DFT results

CaPdIn (Pnma) by r²SCAN → average atomic basin volume of calcium from Bader analysis 14.4 Å^3, average atomic basin volume of palladium from Bader analysis 28.3 Å^3, average atomic basin volume of indium from Bader analysis 25.2 Å^3
ThPd<sub>3</sub>Ba<sub>4</sub>O<sub>12</sub> (R-3m, no. 166) by r²SCAN + SOC → magnitude of the valence-band spin splitting 0.00 meV, coefficient α of the SOC-induced valence-band spin splitting 0.00 eV Å, spin-splitting energy ΔE (CB) 0.00 meV, linear spin-splitting coefficient of the conduction band 0.00 eV Å
LiInPu2Cl8 (P2/m) by r²SCAN+rVV10 → magnitude of the Pu spin magnetic moment with spin-orbit coupling 4.52 Bohr magnetons
Ga<sub>5</sub>Ir<sub>6</sub>Hf (Immm, no. 71) by r²SCAN → average imaginary part of the interband relative permittivity (800–2500 nm) 24